[B3LYP-D4/C-PCM] the second intermediate in the aqueous cleavage of the Y-O bond of Y(OH)2(H2O)-OY(OH)2(H2O) (a cluster model of Y2O3) by H2O2 (keeping its O-O bond), 3 further explicit waters, etchant at 1 mol/L, a path on which the metal first binds the new group; at this point: with the bond whole and a new group other than water on the metal: yttrium–oxygen separation along the bond to the leaving group = 2.252 Å
[r2SCAN meta-GGA] amorphous In-Ga-Zn oxide (In:Ga:Zn = 1:3:2), O atom (bonded to 1 Ga and 3 Zn; 3.56 Å from the defect) at an O vacancy (charge +2; the missing O was bonded to 2 In and 2 Zn; nearest metals In at 2.0 Å, In at 2.2 Å, Zn at 2.7 Å, Zn at 3.2 Å and Zn at 3.7 Å) (remark: not checked against measurements; a learned potential made the glass; without the cell's charged background, about 0.2 eV higher per unit of positive charge; with the core hole its sign may differ): initial-state contribution to the O 1s binding energy shift from the average over O atoms in the defect-free film = 0.55 eV, initial-state O 1s core-level shift (CLS) from the same atom's binding energy in the pristine structure = -0.01 eV
[RPBE//rev-vdW-DF2] the reaction CH2* → CH* + H* on Mo(321) (remark: not checked against measurements): reaction energy E_rxn, non-interacting separate adsorbates = -0.59 eV
[scalar-relativistic CCSD(T)] two-atom system of uncharged Ca and Lu in free space, lowest state found, referenced to the free atoms (remark: not checked against measurements): pair interaction energy at an interatomic distance of 0.45 Å = 2597.2 eV, pair interaction energy at an interatomic distance of 0.5 Å = 1848.1 eV, pair interaction energy at an interatomic distance of 0.6 Å = 1007.3 eV, pair interaction energy at an interatomic distance of 0.7 Å = 590.0 eV, pair interaction energy at an interatomic distance of 0.8 Å = 355.6 eV, pair interaction energy at an interatomic distance of 0.9 Å = 219.6 eV